First-principles data

BaAl5 [P6/mmm, #191] by PET-OMat-S (machine-learned potential) → elastic modulus C11 85.50 GPa, elastic modulus C12 56.67 GPa, elastic modulus C13 16.34 GPa, elastic modulus C33 92.31 GPa, elastic modulus C44 -13.56 GPa